{"formula": "K2Na2TiTe4", "sg": "No. 21", "case": "(100) in-plane biaxial strain of -1%", "xc": "DFT-r2SCAN", "energy relative to the unstrained cell [meV/atom]": 0.387, "mean in-plane stress, positive in tension [GPa]": -0.153}